With HSEsol, we obtain for SrLaCdSbO6 (space group Pc) a magnetic moment per atom of 0.00 μB per atom.
Calculations on trigonal Rb1 Sc3 Se6 Th2 (space group P3̄m1) with r2SCAN meta-GGA yield a magnetic moment per atom of 0.00 μB per atom.
Calculations on Zr2TaSi2 (space group Cmmm) with r2SCAN meta-GGA yield a magnetic moment per atom of 0.00 μB per atom.
With r2SCAN meta-GGA, we obtain for triclinic O16 Te1 Zr7 (space group P1) a magnetic moment per atom of 0.00 μB per atom.
With r²SCAN+rVV10, we obtain for trigonal Ge4 Li1 Se1 (space group P3̄m1) a magnetic moment per atom of 0.00 μB per atom.
Calculations on triclinic Cu1 Li1 Mg2 Rb2 Se1 Te3 (space group P1) with r²SCAN+rVV10 yield a magnetic moment per atom of 0.00 μB per atom.
With HSE06+D3, we obtain for tetragonal Cd1 Ge1 N2 (space group I4̄2d) a magnetic moment per atom of 0.00 μB per atom.
With r²SCAN+rVV10, we obtain for orthorhombic Ba11 C60 Ga9 (space group Amm2) (remark: the magnetic order is undecided) a magnetic moment per atom of 0.01 μB per atom.